Simulation summary

| compound | space group | functional | result |
|---|---|---|---|
| CaZn<sub>5</sub> | P6/mmm | DFT-r2SCAN | single-crystal elastic constant C11 122 GPa; single-crystal elastic constant C12 46.4 GPa; single-crystal elastic constant C13 37.9 GPa; single-crystal elastic constant C33 176 GPa; single-crystal elastic constant C44 52.6 GPa |
| Bi2InS4Cl | C2/m | r2SCAN+rVV10 | single-crystal elastic constant C46 2.9 GPa |
| C<sub>8</sub>H<sub>6</sub>Cl<sub>2</sub>Cu<sub>2</sub>N<sub>4</sub> | P2<sub>1</sub>/c | r2SCAN+rVV10 | single-crystal elastic constant C46 -4.3 GPa |
| Mg2PtSn | Cmc21 | DFT-r2SCAN | single-crystal elastic constant C44 23.8 GPa; single-crystal elastic constant C55 52.4 GPa; single-crystal elastic constant C66 34.0 GPa |
| Pd<sub>3</sub>S | Cmcm | DFT-r2SCAN | single-crystal elastic constant C11 242 GPa; single-crystal elastic constant C12 142 GPa; single-crystal elastic constant C13 104 GPa; single-crystal elastic constant C22 257 GPa; single-crystal elastic constant C23 102 GPa; single-crystal elastic constant C33 107 GPa |
| Ba<sub>3</sub>InSi | C2/m | DFT-r2SCAN | single-crystal elastic constant C44 10.2 GPa; single-crystal elastic constant C55 8.2 GPa; single-crystal elastic constant C66 8.1 GPa; single-crystal elastic constant C15 -6.1 GPa; single-crystal elastic constant C25 -2.3 GPa; single-crystal elastic constant C35 -4.8 GPa |
| CsCl-type ErMg | - | DFT-r2SCAN | single-crystal elastic constant C11 59.9 GPa; single-crystal elastic constant C12 39.2 GPa; single-crystal elastic constant C44 47.1 GPa |
| ZnSbN | Cm | r2SCAN+rVV10 | single-crystal elastic constant C46 0.7 GPa |
| Na<sub>3</sub>FeO<sub>3</sub> | P2<sub>1</sub>/c | r2SCAN+U | single-crystal elastic constant C44 36.8 GPa; single-crystal elastic constant C55 32.4 GPa; single-crystal elastic constant C66 30.6 GPa; single-crystal elastic constant C15 -8.0 GPa; single-crystal elastic constant C25 -0.1 GPa; single-crystal elastic constant C35 -2.3 GPa |
| Ba<sub>2</sub>CaAl<sub>2</sub>P<sub>4</sub> | C2/m | r2SCAN+rVV10 | single-crystal elastic constant C46 3.4 GPa |
| Ba<sub>2</sub>IrCuGa<sub>6</sub> | R-3m | DFT-r2SCAN | single-crystal elastic constant C11 129 GPa; single-crystal elastic constant C12 55.9 GPa; single-crystal elastic constant C13 41.8 GPa; single-crystal elastic constant C33 108 GPa; single-crystal elastic constant C44 32.6 GPa; single-crystal elastic constant C14 -18.1 GPa |
| ZnIr3RhB3 | Pmmm | DFT-r2SCAN | single-crystal elastic constant C44 50.0 GPa; single-crystal elastic constant C55 55.0 GPa; single-crystal elastic constant C66 91.7 GPa |
| Nb<sub>6</sub>InSn | Amm2 | DFT-r2SCAN | single-crystal elastic constant C11 284 GPa; single-crystal elastic constant C12 144 GPa; single-crystal elastic constant C13 79.8 GPa; single-crystal elastic constant C22 215 GPa; single-crystal elastic constant C23 116 GPa; single-crystal elastic constant C33 268 GPa |
| Ni3Zn2Ge | Cmmm | DFT-r2SCAN | single-crystal elastic constant C44 101 GPa; single-crystal elastic constant C55 98.6 GPa; single-crystal elastic constant C66 12.9 GPa |
| Rh<sub>2</sub>In<sub>3</sub> | P-3m1 | DFT-r2SCAN | single-crystal elastic constant C11 193 GPa; single-crystal elastic constant C12 97.2 GPa; single-crystal elastic constant C13 88.0 GPa; single-crystal elastic constant C33 235 GPa; single-crystal elastic constant C44 38.6 GPa; single-crystal elastic constant C14 -4.8 GPa |
| Ta<sub>2</sub>PtAl | Immm | DFT-r2SCAN | single-crystal elastic constant C44 94.7 GPa; single-crystal elastic constant C55 131 GPa; single-crystal elastic constant C66 106 GPa |
| Ca3Ir2Cu2Si4 | Immm | DFT-r2SCAN | single-crystal elastic constant C11 211 GPa; single-crystal elastic constant C12 74.1 GPa; single-crystal elastic constant C13 66.5 GPa; single-crystal elastic constant C22 168 GPa; single-crystal elastic constant C23 56.4 GPa; single-crystal elastic constant C33 200 GPa |
| SrAg2VS4 | I222 | DFT-r2SCAN | single-crystal elastic constant C11 89.8 GPa; single-crystal elastic constant C12 47.6 GPa; single-crystal elastic constant C13 38.9 GPa; single-crystal elastic constant C22 70.4 GPa; single-crystal elastic constant C23 33.3 GPa; single-crystal elastic constant C33 62.0 GPa |
| BiRuO<sub>5</sub> | P1 | r2SCAN+rVV10 | single-crystal elastic constant C45 2.9 GPa; single-crystal elastic constant C46 -2.7 GPa; single-crystal elastic constant C56 -1.7 GPa |
| Ba2PdF6 | Cmce | DFT-r2SCAN | single-crystal elastic constant C11 92.9 GPa; single-crystal elastic constant C12 49.1 GPa; single-crystal elastic constant C13 48.9 GPa; single-crystal elastic constant C22 75.2 GPa; single-crystal elastic constant C23 52.0 GPa; single-crystal elastic constant C33 75.4 GPa |
| Ca<sub>4</sub>N<sub>2</sub>S | Cmcm | DFT-r2SCAN | single-crystal elastic constant C11 154 GPa; single-crystal elastic constant C12 31.1 GPa; single-crystal elastic constant C13 33.8 GPa; single-crystal elastic constant C22 133 GPa; single-crystal elastic constant C23 53.5 GPa; single-crystal elastic constant C33 120 GPa |
| Mo2NiP3 | C2/m | DFT-r2SCAN | single-crystal elastic constant C11 377 GPa; single-crystal elastic constant C12 127 GPa; single-crystal elastic constant C13 120 GPa; single-crystal elastic constant C22 268 GPa; single-crystal elastic constant C23 147 GPa; single-crystal elastic constant C33 374 GPa |
| BaCa<sub>2</sub>Sn | Cmcm | DFT-r2SCAN | single-crystal elastic constant C44 9.2 GPa; single-crystal elastic constant C55 26.7 GPa; single-crystal elastic constant C66 20.3 GPa |
| HfTiMoZn | P4mm | DFT-r2SCAN | single-crystal elastic constant C11 215 GPa; single-crystal elastic constant C12 117 GPa; single-crystal elastic constant C13 96.4 GPa; single-crystal elastic constant C33 173 GPa; single-crystal elastic constant C44 31.3 GPa; single-crystal elastic constant C66 62.1 GPa |
| RuCu<sub>2</sub>Zn<sub>5</sub> | I4/mmm | DFT-r2SCAN | single-crystal elastic constant C11 187 GPa; single-crystal elastic constant C12 115 GPa; single-crystal elastic constant C13 134 GPa; single-crystal elastic constant C33 173 GPa; single-crystal elastic constant C44 102 GPa; single-crystal elastic constant C66 78.6 GPa |
| Sr2TaN3 | C2/c | DFT-r2SCAN | single-crystal elastic constant C44 40.4 GPa; single-crystal elastic constant C55 42.5 GPa; single-crystal elastic constant C66 29.7 GPa; single-crystal elastic constant C15 -12.7 GPa; single-crystal elastic constant C25 -14.6 GPa; single-crystal elastic constant C35 1.2 GPa |
| C9H8BrNO2 | P-1 | r2SCAN+rVV10 | single-crystal elastic constant C24 1.2 GPa; single-crystal elastic constant C25 0.5 GPa; single-crystal elastic constant C26 -1.0 GPa; single-crystal elastic constant C34 -4.7 GPa; single-crystal elastic constant C35 -9.4 GPa; single-crystal elastic constant C36 2.8 GPa |
| orthorhombic perovskite ScCrO<sub>3</sub> | - | r2SCAN+U | single-crystal elastic constant C11 457 GPa; single-crystal elastic constant C12 149 GPa; single-crystal elastic constant C13 167 GPa; single-crystal elastic constant C22 297 GPa; single-crystal elastic constant C23 128 GPa; single-crystal elastic constant C33 353 GPa |
| HfPtGa<sub>2</sub> | Cmcm | DFT-r2SCAN | single-crystal elastic constant C44 51.3 GPa; single-crystal elastic constant C55 99.7 GPa; single-crystal elastic constant C66 58.9 GPa |
| Zr<sub>6</sub>TiAs<sub>2</sub> | P-62m | DFT-r2SCAN | single-crystal elastic constant C11 201 GPa; single-crystal elastic constant C12 88.0 GPa; single-crystal elastic constant C13 87.0 GPa; single-crystal elastic constant C33 129 GPa; single-crystal elastic constant C44 74.3 GPa |
| LiPtF<sub>6</sub> | R-3 | DFT-r2SCAN | single-crystal elastic constant C11 42.1 GPa; single-crystal elastic constant C12 5.4 GPa; single-crystal elastic constant C13 17.6 GPa; single-crystal elastic constant C33 61.5 GPa; single-crystal elastic constant C44 24.5 GPa; single-crystal elastic constant C14 -7.5 GPa |
| YPt<sub>2</sub>Zn<sub>5</sub> | Immm | DFT-r2SCAN | single-crystal elastic constant C11 110 GPa; single-crystal elastic constant C12 79.1 GPa; single-crystal elastic constant C13 96.4 GPa; single-crystal elastic constant C22 135 GPa; single-crystal elastic constant C23 91.8 GPa; single-crystal elastic constant C33 177 GPa |